rhombohedral Be2Zn3SSe4 (R3m, #160), under an applied pressure of 6 GPa | r²SCAN | ΔV/V_0 -6.885 %